Task: estimate the MACE-MPA-0 (machine-learned potential) result for Cd$_3$Cs$_2$N$_2$Se (space group P6/mmm).
Answer: bulk modulus 28 GPa